compound	case	theory	principal ⁹Be hyperfine value (smallest in size) [MHz]	principal ⁹Be hyperfine value (middle in size) [MHz]	principal ⁹Be hyperfine value (largest in size) [MHz]
w-AlN	Be atom occupying an Al lattice site neighboring a Mg atom occupying an Al lattice site, charge -1, spin 1/2, about Cs symmetry, nucleus: Be with 4 N at 1.79 to 1.85 Å, part of the defect, 1.83 Å from the atom with the most spin	HSE06 hybrid DFT	2.76	4.98	5.91